DFT results

When the point defect Mo(Al) in alpha-Al2O3 in R-3c (q = -1, S = 1, approximate C3 symmetry) is calculated with DD-PBE0 on HSE06 geometries, the total spin population on the Al atoms is 0.04 electrons, the total spin population on the Mo atoms is 1.60 electrons and the total spin population on the O atoms is 0.36 electrons.